The reaction MoCl5 → MoCl4* + Cl* at a full inhibitor layer of pinacolborane (bound by HBpin → BC6H12O2* + ½ H2; 2.6 per nm²), less one molecule per cell, on clean Mo(110) (1.54 nm² cell) was studied in r²SCAN+rVV10 (remark: not checked against measurements; other bonds change too), where its reaction energy to the adsorbed products, relative to the separated reactants equals -7.91 eV.